Simulation summary

According to PET-MAD-S 1.6 (machine-learned potential), ZnTlAlSe3Te (P1) (-1.5% biaxial strain in the (001) plane, other dimensions held) (remark: without LO-TO splitting) has a highest phonon wavenumber at q = 0 (without LO–TO splitting) of 355 cm^-1.